First-principles data

- La3Cu4P4O2 (space group I4/mmm), r2SCAN structure: LAK (ρ₀λ)_a, constant mean free path 24.7 ×10⁻¹⁶ Ω m², (ρ₀λ)_c, constant mean free path 143 ×10⁻¹⁶ Ω m², ρ_0λ from the directionally averaged conductivity in the constant-mean-free-path approximation 34.1 ×10⁻¹⁶ Ω m²
- an antiparallel bilayer of WSi2N4 on MoSi2N4 sliding from AbBcBbA BaAcAaB to AbBcBbA CbBaBbC stacking, sites lettered from the bottom, anions in capitals, strained to a common lattice: rev-vdW-DF2 (remark: not checked against measurements) in-plane lattice parameter a 2.906 Å, change in the electrostatic potential step (top vacuum minus bottom vacuum) 0.5 mV, switchable vertical polarization in 2D (half the absolute difference in areal dipole density between the two states) 0.002 pC/m
- isolated F⁰–Ta⁰ atom pair, lowest electronic state found, head-on collision, by centre-of-mass energy: scalar-relativistic CCSD(T) (remark: not checked against measurements) closest-approach distance at 300 eV 0.691 Å, closest-approach distance at 1000 eV 0.4918 Å, closest-approach distance at 3000 eV 0.3365 Å
- diamond-cubic Ge, migration of the Al interstitial, path: the lowest for long-range travel, charge +1: HSE06 (remark: the same calculation in r2SCAN missed its lab check) lowest eigenvalue of the saddle-point elastic dipole tensor relative to the orientation-averaged ground state (positive for lattice expansion) -3.5 eV, intermediate principal value of the saddle-point elastic dipole tensor relative to the orientation-averaged ground state (positive = expansive) 4.3 eV, ΔP_max, largest principal elastic dipole of the transition state after subtracting the orientation-averaged ground-state dipole (positive for dilatation of the crystal) 4.3 eV
- dissociative ionization of gas-phase TeI3 by electron impact to give TeI2⁺ + I + 2e⁻: CCSD(T)//ωB97X-D3(BJ) (remark: not checked against measurements) 0 K thermochemical limit for the reaction 8.65 eV
- CHCC(O)CHCCC on Ir(211): rev-vdW-DF2 sum of net atomic Bader charges over the adsorbate -0.95 e, ΔΦ_ads at an area of 1.09 nm² per adsorbate 0.20 eV, wavenumber of the stiffest harmonic adsorbate mode 3109 cm^-1
- zinc-blende InAs (space group F-43m), Mo interstitial: r²SCAN+rVV10 Q_Bader(Mo), q = +3 0.75 e, Q_Bader(Mo), q = +2 0.64 e, Q_Bader(Mo), q = +1 0.50 e
- diamond cubic Si (space group Fd-3m), N–C complex (N_{i}–C_{i}), in its lowest form at each charge: HSE06 relaxation volume (charge state -1, electron reservoir at the VBM) 15.5 Å^3, relaxation volume at charge -1, Fermi level at the bottom of the conduction band 18.3 Å^3, minimum dE_f/dε over defect orientations for biaxial tensile strain in the (001) plane, q = -1, E_F at the VBM -223 meV/%, maximum dE_f/dε over defect orientations for biaxial tensile strain in the (001) plane, q = -1, E_F at the VBM 89 meV/%, lowest slope of formation energy vs. tensile strain among defect orientations, uniaxial stress along [110], charge -1, Fermi level at the valence band maximum -175 meV/%, maximum strain derivative of the defect formation energy over orientations, uniaxial tension along [110], charge state -1, Fermi level at the VBM 54 meV/%